HSE06 hybrid DFT gives NaZn(SO4)F in #15 a theoretical least direct gap of 6.60 eV, a density of 3.57 g/cm³ and an energy above competing phases of -2 meV/atom. r2SCAN meta-GGA gives Cs2KIrO6 in #225 a theoretical band gap of 0.74 eV.